Simulation summary

compound, space group, functional, remark, mixing energy relative to ScS and MnS in the Fm-3m structure [meV/atom]
Sc3MnS4, Pm-3m, PBEsol, doubtful: the cell and its end members may not have kept one structure, -14.86